{"formula": "indium arsenide", "case": "Zn_In defect, defect charge of -1", "xc": "hybrid DFT (HSE06)", "remark": "its small supercell probably lowers the symmetry", "distance from Zn to As (the 4 nearest As) [Å]": 2.51, "stretching force constant between Zn and As (the 4 nearest As) [eV/Å²]": 3.6}